DFT results

When Ca2ZnSi2 (C2/m) is calculated with r2SCAN meta-GGA, the 3d-projected electron count per Zn site in the occupied bands is 9.9, the centroid of the occupied Zn 3d PDOS (EF = 0) is -7.88 eV, the 3p-projected electron count per Si site in the occupied bands is 3.9 and the centroid of the occupied Si 3p PDOS (EF = 0) is -2.62 eV.
When Nb2RhIr9 (P4/mmm) is calculated with r2SCAN meta-GGA, the 4d-projected electron count per Nb site in the occupied bands is 4.1, the centroid of the occupied Nb 4d PDOS (EF = 0) is -3.75 eV, the 4d-projected electron count per Rh site in the occupied bands is 8.2, the centroid of the occupied Rh 4d PDOS (EF = 0) is -3.15 eV, the 5d-projected electron count per Ir site in the occupied bands is 7.8 and the centroid of the occupied Ir 5d PDOS (EF = 0) is -3.64 eV.
When Hf6C2N3 (P-31m) is calculated with r2SCAN meta-GGA, the 5d-projected electron count per Hf site in the occupied bands is 2.7, the centroid of the occupied Hf 5d PDOS (EF = 0) is -3.13 eV, the 2p-projected electron count per C site in the occupied bands is 3.3, the centroid of the occupied C 2p PDOS (EF = 0) is -3.34 eV, the 2p-projected electron count per N site in the occupied bands is 4.1 and the centroid of the occupied N 2p PDOS (EF = 0) is -4.51 eV.
We ran r2SCAN meta-GGA on Ba2Sr2Au (P4/mmm) and found that its 5p-projected electron count per Ba site in the occupied bands is 6.0, its centroid of the occupied Ba 5p PDOS (EF = 0) is -14.74 eV, its 5d-projected electron count per Au site in the occupied bands is 9.9 and its centroid of the occupied Au 5d PDOS (EF = 0) is -4.91 eV.
We ran r2SCAN+rVV10 on C12H16Br2CuN4O2 (P-1) and found that its 2p-projected electron count per C site in the occupied bands is 2.6, its centre of gravity of the occupied C 2p states with respect to the top of the valence band is -5.60 eV, its 2p-projected electron count per O site in the occupied bands is 4.2, its centre of gravity of the occupied O 2p states with respect to the top of the valence band is -5.12 eV, its 4p-projected electron count per Br site in the occupied bands is 5.6 and its centre of gravity of the occupied Br 4p states with respect to the top of the valence band is -1.46 eV.
When Ba4Se2BrCl (P2/m) is calculated with r2SCAN+rVV10, the 3p-projected electron count per Cl site in the occupied bands is 5.8 and the centroid of the occupied Cl 3p PDOS (EF = 0) is -6.74 eV.
We ran r2SCAN meta-GGA on Heusler Co2HfGa and found that its 3d-projected electron count per Co site in the occupied bands is 7.8, its centroid of the occupied Co 3d PDOS (EF = 0) is -2.27 eV, its 5d-projected electron count per Hf site in the occupied bands is 3.3, its centroid of the occupied Hf 5d PDOS (EF = 0) is -2.94 eV, its 4s-projected electron count per Ga site in the occupied bands is 1.1 and its centroid of the occupied Ga 4s PDOS (EF = 0) is -7.70 eV.
We ran r2SCAN meta-GGA on Ni8Pt2Sb (C2/m) and found that its 5p-projected electron count per Sb site in the occupied bands is 3.6 and its centroid of the occupied Sb 5p PDOS (EF = 0) is -5.41 eV.
When Ta2Pd5Pt5 (C2/m) is calculated with r2SCAN meta-GGA, the 5d-projected electron count per Ta site in the occupied bands is 3.7, the centroid of the occupied Ta 5d PDOS (EF = 0) is -3.75 eV, the 4d-projected electron count per Pd site in the occupied bands is 9.3, the centroid of the occupied Pd 4d PDOS (EF = 0) is -3.10 eV, the 5d-projected electron count per Pt site in the occupied bands is 8.9 and the centroid of the occupied Pt 5d PDOS (EF = 0) is -3.63 eV.
When Y2Pt6Ge (P-3m1) is calculated with r2SCAN meta-GGA, the 4d-projected electron count per Y site in the occupied bands is 2.0, the centroid of the occupied Y 4d PDOS (EF = 0) is -3.32 eV, the 5d-projected electron count per Pt site in the occupied bands is 9.0, the centroid of the occupied Pt 5d PDOS (EF = 0) is -3.42 eV, the 4s-projected electron count per Ge site in the occupied bands is 1.3 and the centroid of the occupied Ge 4s PDOS (EF = 0) is -10.18 eV.
When ScNbSb (Pnma) is calculated with r2SCAN meta-GGA, the 5p-projected electron count per Sb site in the occupied bands is 3.7 and the centroid of the occupied Sb 5p PDOS (EF = 0) is -3.62 eV.
We ran r2SCAN+rVV10 on MnNbTe2 (Cmce) and found that its 3d-projected electron count per Mn site in the occupied bands is 5.7, its centroid of the occupied Mn 3d PDOS (EF = 0) is -2.96 eV, its 4d-projected electron count per Nb site in the occupied bands is 4.4, its centroid of the occupied Nb 4d PDOS (EF = 0) is -2.50 eV, its 5s-projected electron count per Te site in the occupied bands is 1.8 and its centroid of the occupied Te 5s PDOS (EF = 0) is -11.87 eV.